DFT results

With r2SCAN meta-GGA, we obtain for an O atom (bonded to 2 In and 1 Zn at 1.91 to 2.14 Å) in low-density amorphous structure of InGaZnO4 at 5.24 grams per cubic centimetre (melt-quench model no. 6, without defects) (remark: such values missed their lab check; a learned potential made the glass) an oxygen-17 quadrupolar coupling C_Q of 3.72 MHz and a quadrupolar asymmetry parameter ηQ of 0.84.